Calculated properties

Compound & Space group & System & experiment & Method & Remark & Result \\
\hline
SrCaFeN2 & C2/m & -0.75% uniaxial strain along [100] & - & r2SCAN meta-GGA & - & atomic volume 17.7 Å³/atom \\
Ti$_2$GeN & R-3m & - & - & r2SCAN-L & - & formation energy -1.16 eV per atom \\
Rh2NiSe6 & C2/m & - & - & AM05 & - & density of states N(E) averaged over approximately E$_F$ ± 0.2 eV 0.419 states/eV per atom \\
indium(III) chloride (InCl$_3$) & - & sheet, keeping the InBr$_3$ lattice & - & HLE17 & - & calculated electronic band gap 3.88 eV \\
Sc$_2$GaN$_3$ & Cmcm & (100)-plane biaxial strain: -3% & - & HSE06 hybrid DFT & - & calculated E$_g$^dir 2.237 eV \\
cubic double perovskite barium zinc tungstate & - & - & - & r2SCAN meta-GGA & - & formation energy -2.73 eV per atom \\
AlMg & C2/m & - & - & HSE06 hybrid DFT & - & density of states N(E) averaged over approximately E$_F$ ± 0.2 eV 0.343 states/eV per atom \\
InZn$_6$SrBa & P-3m1 & ordered P-3m1 structure with 0% unlike-atom pairs & - & BLYP & doubtful: it includes the strain energy of another functional's geometry & formation energy -0.24 eV per atom \\
AlInLi$_2$S$_2$TeSe & P1 & - & - & HSE06 hybrid DFT & - & calculated E$_g$^dir 3.079 eV \\
Ga$_5$In$_2$N$_5$Sb$_2$ & R3m & - & - & r2SCAN meta-GGA & - & atomic volume 16.5 Å³/atom \\
NaLaSeSO$_8$ & P3m1 & - & - & TM & - & conduction-band effective mass 0.86 m0 \\
Ne & P63/mmc & - & Ne (solid, Fm-3m): band gap 21.4 eV (single crystal) & rev-vdW-DF2 & - & calculated E$_g$^dir 11.80 eV \\